* vanadium aluminum carbide (P6₃/mmc, hexagonal), Al-site Ag: r2SCAN meta-GGA Ag site moment, m(Ag) 0 μB, Ω_rel 3.9 Å³, nearest Ag–V separation 2.77 angstrom, nearest Ag–Al separation 2.84 angstrom
* amorphous In-Zn-O with In:Zn = 5:1, O atom (bonded to 2 In and 2 Zn; 2.60 Å from the defect) at an O vacancy holding one H (charge +1; as H on metal; the missing O was bonded to 3 In and 1 Zn; nearest metals In at 1.8 Å, In at 2.0 Å, Zn at 2.2 Å, In at 2.4 Å and In at 3.4 Å): r2SCAN meta-GGA (remark: not checked against measurements; a learned potential made the glass; includes a lasting rearrangement of the glass; without the cell's charged background, about 0.2 eV higher per unit of positive charge; with the core hole its sign may differ) initial-state O 1s binding energy relative to the average for oxygen in the defect-free film 0.62 eV, ΔEB(O 1s, initial state) with respect to the same site in the defect-free cell 0.14 eV